Simulation summary

Q: What does r2SCAN give for the (11$\bar{2}$0) surface of trigonal NbW$_2$AlN$_4$ [P3m1] (4.5 Å film)?
A: The average nearest-neighbour interatomic distance is 1.934 Å, the extent of the slab's atomic coordinates along the surface normal is 3.594 Å and the minimum atomic pair distance r$_{min}$ is 1.826 Å.

Q: What does PBEsol give for the (100) surface of orthorhombic ZrSbSe [Immm] (3.8 Å film)?
A: The average nearest-neighbour interatomic distance is 2.608 Å, the extent of the slab's atomic coordinates along the surface normal is 2.942 Å and the minimum atomic pair distance r$_{min}$ is 2.513 Å.

Q: What does r2SCAN give for the (11$\bar{2}$0) surface of hexagonal MgCuP [P6$_3$mc] (11.8 Å film)?
A: The average nearest-neighbour interatomic distance is 2.381 Å, the extent of the slab's atomic coordinates along the surface normal is 11.10 Å and the minimum atomic pair distance r$_{min}$ is 2.203 Å.

Q: What does r2SCAN give for the (10$\bar{1}$1) surface of hexagonal ScCo$_6$Ge$_6$ [P6/mmm] (7.5 Å film)?
A: The average nearest-neighbour interatomic distance is 2.386 Å, the extent of the slab's atomic coordinates along the surface normal is 6.430 Å and the minimum atomic pair distance r$_{min}$ is 2.258 Å.

Task: estimate the PBEsol result for a (100) film of Ca$_2$Ni$_2$Ge (about 9 Å thick (on the ordered crystal's own axes), with Sr for the outermost Ca).
Answer: average nearest-neighbour interatomic distance 2.510 Å, distance between the outermost atomic planes 8.031 Å and substituent–host nearest-neighbor distance in the film 2.874 Å

Task: estimate the r2SCAN result for the (11$\bar{2}$0) surface of trigonal ordered Cs$_{0.5}$Na$_{0.5}$CdSb [P$\bar{3}$m1] (12.1 Å film).
Answer: average nearest-neighbour interatomic distance 3.078 Å, extent of the slab's atomic coordinates along the surface normal 10.33 Å and minimum atomic pair distance r$_{min}$ 2.835 Å

Q: What does r2SCAN give for the (10$\bar{1}$1) surface of rhombohedral Ta$_7$Rh$_6$ [R$\bar{3}$m] (8.8 Å film)?
A: The average nearest-neighbour interatomic distance is 2.609 Å, the extent of the slab's atomic coordinates along the surface normal is 8.184 Å and the minimum atomic pair distance r$_{min}$ is 2.534 Å.

Task: estimate the r2SCAN result for the (110) surface of La4CuZn [P4/mmm] (7.9 Å film).
Answer: average nearest-neighbour interatomic distance 3.075 Å, extent of the slab's atomic coordinates along the surface normal 5.283 Å and minimum atomic pair distance r$_{min}$ 3.002 Å

Q: What does r2SCAN give for the (100) surface of orthorhombic TaPd$_2$ [Immm] (7.1 Å film)?
A: The average nearest-neighbour interatomic distance is 2.664 Å, the extent of the slab's atomic coordinates along the surface normal is 5.705 Å and the minimum atomic pair distance r$_{min}$ is 2.624 Å.

Task: estimate the r2SCAN result for the (110) surface of tetragonal Au$_4$Ag$_3$Al [P4/mmm] (6.3 Å film).
Answer: average nearest-neighbour interatomic distance 2.760 Å, extent of the slab's atomic coordinates along the surface normal 4.681 Å and minimum atomic pair distance r$_{min}$ 2.598 Å

Task: estimate the r2SCAN+D3(BJ) result for a sheet of AsP3 [Cm] (2 layers).
Answer: average nearest-neighbour interatomic distance 2.273 Å, distance between the outermost atomic planes 5.984 Å and mean spacing of neighbouring layers 4.649 Å

Task: estimate the r2SCAN result for the (010) surface of orthorhombic Ca$_2$PF [Pmmn] (6.4 Å film).
Answer: average nearest-neighbour interatomic distance 2.554 Å, extent of the slab's atomic coordinates along the surface normal 4.545 Å and minimum atomic pair distance r$_{min}$ 2.275 Å

Task: estimate the PBEsol result for the (100) surface of monoclinic Mn$_4$CuO$_8$ [C2/m] (3.8 Å film).
Answer: average nearest-neighbour interatomic distance 1.788 Å, extent of the slab's atomic coordinates along the surface normal 2.476 Å and minimum atomic pair distance r$_{min}$ 1.767 Å

Task: estimate the PBEsol result for a (10-10) film of Mg$_3$La$_3$PdIn$_2$ (about 13 Å thick (on the ordered crystal's own axes), with Al for the outermost In).
Answer: average nearest-neighbour interatomic distance 2.955 Å, distance between the outermost atomic planes 11.46 Å and substituent–host nearest-neighbor distance in the film 2.907 Å

Q: What does PBEsol give for the (110) surface of orthorhombic La$_3$FeC$_3$ [Cmcm] (13.4 Å film)?
A: The average nearest-neighbour interatomic distance is 2.074 Å, the extent of the slab's atomic coordinates along the surface normal is 11.77 Å and the minimum atomic pair distance r$_{min}$ is 1.701 Å.

Task: estimate the r2SCAN result for the (11-20) surface of CaYSeS [R3m] (4.0 Å film).
Answer: average nearest-neighbour interatomic distance 2.652 Å, extent of the slab's atomic coordinates along the surface normal 2.471 Å and minimum atomic pair distance r$_{min}$ 2.594 Å